Computed values

RPBE//rev-vdW-DF2 predicts that the MoNCl$_{4}$(a) + H(a) → MoNCl$_{3}$(a) + HCl(a) step on a β-Mo$_{2}$N(001) slab with both Mo and N in the terminating layer (remark: the saddle is only one stage's, and another may be higher; DFT didn't follow the whole path; the saddle is mainly another motion than the bond's breaking) has an activation barrier with respect to the separately adsorbed reactants of 3.01 eV.

r2SCAN+rVV10//rev-vdW-DF2 gives the ALD surface step Ni(CH$_{2}$CHCH$_{2}$)* + H* → Ni* + CH$_{3}$CHCH$_{2}$* on the Al/Ni-terminated NiAl(110) slab (remark: the same calculation in rev-vdW-DF2 missed its lab check; the saddle is only one stage's, and another may be higher; DFT didn't follow the whole path) an activation barrier with respect to the separately adsorbed reactants of 1.24 eV.

optB88-vdW//rev-vdW-DF2 predicts that the step from cyclo[C(CHC)CHCHCHCH]* and O* (initial state) to cyclo[C(CHC)CCHCHCH]* and OH* (final state) on the Ru(0001) facet (remark: the same calculation in rev-vdW-DF2 missed its lab check) has an activation barrier with respect to the separately adsorbed reactants of 1.90 eV.

optB88-vdW//rev-vdW-DF2 predicts that the reaction Mo(CH2CHCHCH2)2* + O* → Mo(CH2CHCHCH2)(CH2CHCCH2)* + OH* on Mo(110) (remark: the same calculation in rev-vdW-DF2 missed its lab check; the barrier may be far too high, as the path may not begin at the reactant's lowest pose) has an activation barrier with respect to the separately adsorbed reactants of 1.69 eV.

rev-vdW-DF2 gives the elementary step CH$_{2}$CHCH$_{2}$* + O* → CH$_{2}$CHCH* + OH* on Ir(111) (remark: this method missed its lab check; a lower path, on which other bonds change too, may exist) an activation barrier with respect to the separately adsorbed reactants of 1.38 eV.

rev-vdW-DF2 gives the elementary step CHCHCHCHC* + O* → CCHCHCHC* + OH* on Rh(111) (remark: this method missed its lab check) an activation barrier with respect to the separately adsorbed reactants of 1.39 eV.

optB88-vdW//rev-vdW-DF2 gives the elementary step WHOCl$_{3}$* + H* → WOCl$_{3}$* + H$_{2}$* on W(110) (remark: the same calculation in rev-vdW-DF2 missed its lab check; the barrier may be far too high, as the path may not begin at the reactant's lowest pose; only an estimate, as no saddle converged) an activation barrier with respect to the separately adsorbed reactants of 0.82 eV.

optB88-vdW//rev-vdW-DF2 predicts that the reaction MoO2Cl2* + Si* → MoO2Cl* + SiCl* on Mo/Si-terminated tetragonal MoSi2(110) (remark: the same calculation in rev-vdW-DF2 missed its lab check) has an activation barrier with respect to the separately adsorbed reactants of 0.93 eV.

rev-vdW-DF2 gives the H$_{2}$O(a) + O(a) → 2 OH(a) step on the CoAl(110) slab with both Al and Co in the terminating layer (remark: this method missed its lab check; a lower minimum lies just before the saddle; the top lies below the separated reactants or products) an activation barrier with respect to the separately adsorbed reactants of -0.09 eV.

rev-vdW-DF2 gives the reaction ScCl2* + H* → ScCl* + HCl* on Al/Sc-terminated Al3Sc(111) (remark: this method missed its lab check; only an estimate, as no saddle converged) an activation barrier with respect to the separately adsorbed reactants of 2.83 eV.

RPBE//rev-vdW-DF2 predicts that the reaction Ti(NH$_{2}$)Cl$_{4}$* + H* → Ti(NH$_{2}$)Cl$_{3}$* + HCl* on the N/Ti-terminated TiN(100) surface (remark: only an estimate, as no saddle converged; a reactant or product has no intact minimum) has an activation barrier with respect to the separately adsorbed reactants of 1.50 eV.

r2SCAN+rVV10//rev-vdW-DF2 predicts that the reaction NbCp2* + H* → Nb(Cp)* + CpH* on Si-terminated NbSi2(10-12) (remark: the same calculation in rev-vdW-DF2 missed its lab check; a lower path, on which other bonds change too, may exist; the barrier may be far too high, as the path may not begin at the reactant's lowest pose; only an estimate, as no saddle converged) has an activation barrier with respect to the separately adsorbed reactants of 1.74 eV.

rev-vdW-DF2 predicts that the reaction WO(OH)Cl$_{2}$* + H* → WOCl$_{2}$* + H$_{2}$O* on Si-terminated tetragonal WSi$_{2}$(112) (remark: this method missed its lab check; the surface itself rearranges; the saddle is only one stage's, and another may be higher; DFT didn't follow the whole path) has an activation barrier with respect to the separately adsorbed reactants of 2.17 eV.

RPBE//rev-vdW-DF2 gives the reaction Al(CH₃)₂Cl₂* + RuCl₃* → Ru(CH₃)Cl₃* + Al(CH₃)Cl₂* on the Al-terminated RuAl(100) surface (remark: a bond is so stretched that an adsorbate may be little more than its pieces; the barrier may be far too high, as the path may not begin at the reactant's lowest pose; only an estimate, as no saddle converged) an activation barrier with respect to the separately adsorbed reactants of 1.13 eV.

RPBE//rev-vdW-DF2 gives the NH$_{3}$* + F* -> NH$_{2}$* + HF* step on the Si-terminated CoSi$_{2}$(111) slab (remark: a lower minimum lies just before the saddle) an activation barrier with respect to the separately adsorbed reactants of 1.20 eV.

rev-vdW-DF2 gives the reaction Ta(CH3O)2* + H* → Ta(CH3O)* + CH3OH* on Al-terminated Al3Ta(110) (remark: this method missed its lab check; the saddle is only one stage's, and another may be higher; DFT didn't follow the whole path) an activation barrier with respect to the separately adsorbed reactants of 1.47 eV.